{"formula": "Ba2NiAg3Si2", "sg": "P3m1", "xc": "optB86b-vdW", "remark": "doubtful: it includes the strain energy of another functional's geometry", "formation enthalpy [eV/atom]": -0.20}
{"formula": "LiCd2AlSe4", "sg": "I-4", "xc": "DFT (r2SCAN)", "formation enthalpy [eV/atom]": -1.01}
{"formula": "InV4NiSe8", "sg": "F-43m", "xc": "vdW-DF2", "remark": "doubtful", "formation enthalpy [eV/atom]": -0.60}
{"formula": "Fe3Si2", "sg": "R-3m", "xc": "DFT-PBEsol", "formation enthalpy [eV/atom]": -0.39}
{"formula": "LiAlO2", "sg": "Aem2", "xc": "MS1", "remark": "doubtful: it includes the strain energy of another functional's geometry", "formation enthalpy [eV/atom]": -2.77, "lab value": "LiAlO2 (phase not stated): formation enthalpy = -1188.7 kJ/mol (298 K)"}
{"formula": "BaMoSbO6", "sg": "P-31c", "xc": "MS1", "remark": "doubtful: it includes the strain energy of another functional's geometry", "formation enthalpy [eV/atom]": -2.13}
{"formula": "LaMn2In2B", "sg": "P4/mmm", "xc": "PET-OMat-S (machine-learned potential)", "formation enthalpy [eV/atom]": -0.16}
{"formula": "Rb2NaAuH6", "sg": "I4/mmm", "xc": "DFT-PBEsol", "formation enthalpy [eV/atom]": -0.16}
{"formula": "UCuAs2", "sg": "P4/nmm", "xc": "SCAN+rVV10", "remark": "doubtful: it includes the strain energy of another functional's geometry", "formation enthalpy [eV/atom]": -0.45}
{"formula": "HfPdPb", "sg": "F-43m", "xc": "MACE-MPA-0 (machine-learned potential)", "formation enthalpy [eV/atom]": -0.42}
{"formula": "DyAgCu3Au", "sg": "R3m", "xc": "DFT-PBEsol", "formation enthalpy [eV/atom]": -0.31}
{"formula": "ordered NiGe0.5Si0.5", "sg": "Pmc2_1", "xc": "DFT (LDA)", "remark": "doubtful: it includes the strain energy of another functional's geometry", "formation enthalpy [eV/atom]": -0.46}